First-principles data

PBEsol (partly with r2SCAN force constants) + T-matrix and Boltzmann transport run on ZnInGaO4 (zinc indium gallium oxide) in #160, phosphorus on the gallium site (P_Ga), ordered host, 1×10²⁰ defects per cm³ in charge state +2, at 300 K, within the RTA, excluding free-carrier scattering (remark: the same calculation in r2SCAN missed its lab check on dopants that give free carriers; the defect's scattering is probably a little low; the real, disordered material conducts heat much less well) finished: phonon mean free path at 50% cumulative thermal conductivity = 200 nm
r2SCAN+rVV10 run on a-SiO2 surface, OH coverage 4.1 nm⁻², reaction O-H* + O-WCl5* → (O)2WCl4* + HCl (later ligand exchange; following O-H* + WCl6 → O-WCl5* + HCl; the grafted W is bonded to one O of the surface), 1.45 nm² supercell (remark: one patch of a glass that a learned potential made) finished: zero-point vibrational energy correction to the barrier height = -0.05 eV
hybrid DFT (HSE06) run on zircon (ZrSiO4), interstitial germanium (Ge_i), at the global minimum of its migration energy profile (remark: depends on the cell's size; a rival form or path lies close; not checked against measurements) finished: P_min (q = +4, E_F at VBM), lowest principal value of the elastic dipole tensor P_ij (P > 0 for expansion) = 20.1 eV, intermediate principal value of the elastic dipole tensor (positive = expansive) for charge state +4, Fermi level at the VBM = 22.8 eV, largest eigenvalue of the defect force-dipole tensor at charge +4, with the Fermi level at the valence band edge (positive when the defect expands the lattice) = 28.8 eV
r2SCAN+rVV10 run on ZnEt2 adsorbed on hydroxylated α-Al2O3(0001), with 5.1 terminal OH and 5.1 bridging OH per nm², coverage 0.73 per nm², intact finished: net charge of the adsorbed species by Bader partitioning = -0.02 e, E_vac(after adsorption) − E_vac(before adsorption) = -0.12 eV
optB88-vdW//rev-vdW-DF2 run on SiH2N(CH3)2* → N(CH3)2* + SiH2* on the Ni/Si-terminated NiSi(010) surface (b < a < c) (remark: the same calculation in rev-vdW-DF2 missed its lab check) finished: energy barrier for the surface reaction from the adsorbed initial state = 0.19 eV
HSE06-D3(BJ)//r2SCAN+rVV10 run on otherwise clean GaAs(110), reaction Cl* + H* → HCl(g) (recombinative desorption) at two bonded surface atoms (Ga-Cl and As-H), 1.35 nm² cell (remark: r2SCAN+rVV10 missed its lab check on barriers) finished: E_act = 1.42 eV, E_a,rev (from adsorbed products) = 0.43 eV
transition-state theory on PBEsol with r2SCAN+rVV10's prefactor run on single adatom of Cu on the Mo(110) substrate capped with one pseudomorphic Ru layer (remark: not checked against measurements; the added element's arrangement is assumed; the prefactor is assumed, and may be tenfold off) finished: rate constant k_ex(25 °C) per path for exchange with a surface atom = 0.00080 s⁻¹, rate constant k_ex(100 °C) per path for exchange with a surface atom = 1.1 s⁻¹, rate constant k_ex(250 °C) per path for exchange with a surface atom = 4400 s⁻¹, rate constant k_ex(400 °C) per path for exchange with a surface atom = 430000 s⁻¹
optB86b-vdW on r2SCAN geometries run on W2N (tungsten nitride) in #141, interstitial cobalt (Co_i) (remark: not checked against measurements; the host's order may not be its lowest; a lower, disordered structure isn't counted) finished: dissolution energy of Co, referenced to bulk Co = 2.98 eV
PBE0-D3(BJ) on r2SCAN+rVV10 geometries run on non-crystalline TiO2, reaction Ti-O + HCl → Ti-Cl + H-O of one molecule with one Ti-O bond, minimum over the sampled bonds of this type (remark: barely checked against measurements; a learned potential made the glass; probably about 0.2 eV too low, to judge by coupled cluster on molecules; the search is unsure in glasses with a metal; the molecule may have easier ways to react; the attacked bond doesn't fully break) finished: TS energy (relative to the isolated molecule and bare glass) = 0.30 eV
DFT (r2SCAN) run on amorphous phase of In-Ga-Zn-O with 1:1:4 cation stoichiometry, O atom (of a hydroxyl; neighbours Zn at 2.03 Å (which has 4 O), Zn at 2.12 Å (5 O), In at 2.14 Å (5 O); H at 0.995 Å; 1.0 Å from the defect) at interstitial H (charge +1; as a hydroxyl; nearest metals Zn at 2.4 Å, Zn at 2.4 Å, Zn at 2.4 Å, Zn at 2.6 Å and In at 2.7 Å) (remark: not checked against measurements; a learned potential made the glass; includes a lasting rearrangement of the glass; without the cell's charged background, about 0.2 eV higher per unit of positive charge; with the core hole its sign may differ) finished: initial-state contribution to the O 1s binding energy shift from the average over O atoms in the defect-free film = 0.45 eV, O 1s binding energy shift in the initial-state approximation, relative to the same atom without the defect = 0.53 eV
HSE06 on r2SCAN geometries run on amorphous phase of In-Ga-Zn-O with 3:2:1 cation stoichiometry, Ga atom (with a share of the trapped electrons; neighbours O at 1.85, 1.94, 2.00 and 2.08 Å; nearest metal In at 2.89 Å; 1.77 Å from the defect) at an O vacancy (charge 0; the missing O was bonded to 2 In, 1 Ga and 1 Zn; nearest metals In at 1.7 Å, Ga at 1.8 Å, Zn at 2.2 Å, In at 2.4 Å and In at 3.4 Å) (remark: such values missed their lab check; a learned potential made the glass) finished: ⁷¹Ga NMR quadrupolar coupling parameter C_Q = -15.9 MHz, EFG tensor asymmetry = 0.51
r2SCAN on r2SCAN+rVV10 geometries run on HfO2(001) (monoclinic, hydroxylated, bridging OH at 7.6 nm⁻²), surface Hf atom (bonded to 6 O, and to N of the adsorbate; 1.1 Å below the adsorbate-free surface's top heavy atom) beside intact adsorbed pyridine, at a coverage of 0.95/nm² finished: ground-state Bader charge of Hf = 2.63 e, Bader atomic charge q(Hf) in the core-hole final state, hole charge counted = 2.78 e
r2SCAN+rVV10 run on N2O on Ge(100)-(2×1) where every dimer carries one OH on one atom and one H on the other, the OH always on the same side of the row, associative (non-dissociative) adsorption at 0.78 nm⁻² (remark: at best metastable, as a reacted form is lower in r2SCAN+rVV10) finished: deformation energy of the substrate = 0.06 eV, adsorbate preparation energy = 0.00 eV, E_int between the deformed adsorbate and surface = -0.36 eV, E_ads,nl (nonlocal dispersion part of the adsorption energy) = -0.14 eV, change in zero-point vibrational energy on adsorption = 0.02 eV, top harmonic vibrational wavenumber of the adsorbate = 2351 1/cm
optB86b-vdW on r2SCAN geometries run on Ni3Si (nickel silicide) in #221, solute Co atoms, Δμ_i ≤ 0 and vacancy E_f ≥ 0 as the only bounds on the rich limits, no limits from other compounds (remark: the same calculation in r2SCAN missed its lab check; this route is in doubt) finished: equilibrium activation energy for diffusion by the Ni vacancy mechanism, relative to its most stable site (Ni-rich limit) = 2.66 eV, Q (V_Ni mechanism, equilibrium, Si-rich, from the most stable site) = 2.06 eV
DFT (r2SCAN) run on GaP (gallium phosphide), selenium on the phosphorus site (Se_P), in the q = +1 charge state finished: mean Bader charge on 4 Ga atoms at 2.5 Å from the defect centre = 0.82 e, mean Bader charge on 11 P atoms at 3.9 Å from the defect centre = -0.79 e
r2SCAN+rVV10 run on a-Si3N4 surface (4.3 NH2 nm⁻², 4.3 NH nm⁻²), band of the antisymmetric N-H stretch of weakly hydrogen-bonded NH2 bonded to Hf and Si (one mode per cell) at the reacting site after the step N-H* + HfCl4 → N-HfCl3* + HCl, 1.2 nm² surface cell (remark: one small patch, and a learned potential made the glass; the product may have lower forms) finished: average interatomic distance in the bonds that stretch = 1.016 angstrom, interatomic force constant along the bond axis, from the Cartesian Hessian = 40.1 eV/Å², hydrogen-bonding distance r(H···N) = 2.32 angstrom
optB88-vdW on rev-vdW-DF2 geometries run on bare tetragonal SrTiO3(001), SrO-ended, ordered monolayer of the phosphonic acid C10H6F17O3P (R-PO(OH)2 → RPO3H* + H*, R = 1H,1H,2H,2H-perfluorodecyl, H* on a surface anion), coverage 2.2 molecules nm⁻², 2 per surface cell (remark: not checked against measurements; protons moved, so the layer isn't quite the equation's product; includes a rearrangement of the surface) finished: monolayer formation energy per molecule from the uncoated substrate and the vapor (negative values favorable) = -4.62 eV
PBE0-D3(BJ)/SMD//B3LYP-D4 run on solution-phase oxidation by HO2⁻ of the Si–Si linkage in SiH2(SiH3)–SiH3 (a cluster mimicking silicon, with water as solvent), 1 M etchant, 4 extra explicit solvent waters, competing path to the lowest found, oxidation in multiple steps (remark: this method missed its lab check) finished: ΔG‡(25 °C, largest rise from reactants or any earlier minimum) = 57.3 kJ mol⁻¹
hybrid DFT (HSE06) run on V_Al near the Al0.5Ga0.5N/GaN(0001) interface, with the Al0.5Ga0.5N pseudomorphic, in Al0.5Ga0.5N, 6.0 Å from interface 2 (GaN (000-1), N face, against Al0.5Ga0.5N), 4 N neighbours (remark: one site in one model; the defect moves or rebonds away from this site; not converged with the cell's size; this method missed its lab check) finished: effective U for charge state +3 = 1.04 eV
rev-vdW-DF2 run on adsorbed HCN on Al-terminated NiAl(100) (remark: this method missed its lab check) finished: E_ads (negative if bound) = -2.45 eV, ΔE_f (vs. CH4(g), NH3(g), H2(g)) = 0.76 eV
DFT (r2SCAN) run on amorphous In-Ga-Zn oxide (In:Ga:Zn = 10:1:1), In atom (bonded to 5 O at 2.09 to 2.22 Å), defect-free, quenched sample 7 (remark: such values missed their lab check, which had only other elements; a learned potential made the glass) finished: ¹¹⁵In C_Q = -207 MHz, EFG tensor asymmetry = 0.20
PBEsol on r2SCAN geometries run on AuAl2 in Fm-3m, Si on Au's site, rich limits set by the pure elements or spontaneous vacancies, ignoring other compounds (remark: not checked against measurements) finished: defect formation energy of dissolved Si, Au-rich chemical potentials, bulk Si reference = 1.43 eV, defect formation energy of dissolved Si, Al-rich chemical potentials, bulk Si reference = 0.07 eV
HISS run on H_i near the a-La2O3/a-SiO2 interface, a-La2O3 side, 5.5 Å from interface 1, nearest neighbors 1 La and 1 O (q = +2), 4 La (q = -1) (remark: one site in one model; includes a wider rearrangement of the stack; the H stays a proton, with its electrons on the stack's own atoms; not converged with the cell's size; its depth differs with its charge; the same calculation in HSE06 missed its lab check) finished: effective U for charge state +1 = 4.53 eV, effective U for charge state 0 = -2.44 eV
PBEsol ΔSCF on r2SCAN geometries run on metal-insulator-metal stack (amorphous SiO2, TiN(001) electrodes, O excess of 1.7 atoms/nm²), Ti atom (bonded to 4 N at 1.94 to 2.14 Å and 1 O at 2.23 Å; 2.8 Å from the defect's centre; in the electrode's outer plane) at Al on N's site (2.0 Å into the amorphous SiO2 from the electrode's outer plane) in a stack (remark: atoms' shifts narrowly missed their lab check; one small model of the interface; atoms move off their sites) finished: Ti 2p chemical shift relative to the same atom in the absence of the defect = -0.86 eV, Ti 2p chemical shift due to initial-state effects, relative to the same atom in the defect-free system = -0.82 eV, ΔE_B^final(Ti 2p), screening term only, vs. the same atom without the defect = -0.04 eV